First-principles data

compound	system	theory	remark	result
bare C54-TiSi2(001)	surface Si atom (bonded to Si and 4 Ti, and to O and Mo of the adsorbate; 0.1 Å below the adsorbate-free surface's top heavy atom) beside intact adsorbed MoO2Cl2, coverage 0.64 per nm²	r2SCAN+rVV10	the thin slab distorts; the surface is metastable, as it has a lower form; partly dissociated, with a bond stretched by over 18%; at best metastable, as a reacted form is lower	bond length Si-Si 2.48 Å; shortest bond length Si-Ti 2.50 Å; longest bond length Si-Ti 2.86 Å; bond length Si-O (to the adsorbate) 1.75 Å; bond length Si-Mo (to the adsorbate) 2.35 Å
Si(111), with one H on each top Si atom	surface Si atom (bonded to 2 Si, and to 2 O of the adsorbate; 0.5 Å above the adsorbate-free surface's top heavy atom) beside intact adsorbed RuO4, coverage 0.87 per nm²	r2SCAN+rVV10	at best metastable, as a reacted form is lower; a bond of the surface opens	bond length Si-Si 2.35 Å; shortest bond length Si-O (to the adsorbate) 1.70 Å; longest bond length Si-O (to the adsorbate) 1.71 Å
gallium(III) arsenide (GaAs)	Si(As)–Si(Ga), charge state 0, C_3v symmetry	HSE06 at r2SCAN's lattice	-	bond length Si-Si (at the defect, 64-site cell, one k-point) 2.345 Å
Si0.5Ge0.5(100)(2×1) surface with one hydrogen atom bonded to each end of every dimer	surface Si atom (bonded to Si and 2 Ge, and to O of the adsorbate; 0.1 Å below the adsorbate-free surface's top heavy atom) beside reacted CF3COOH (turned into C2H2F3O2 (with H from the slab, on Si)), coverage = 0.82/nm2	r2SCAN+rVV10	one random arrangement of the alloy; other products may be lower	bond length Si-Si 2.36 Å; shortest bond length Si-Ge 2.40 Å; longest bond length Si-Ge 2.44 Å; bond length Si-O (to the adsorbate) 1.68 Å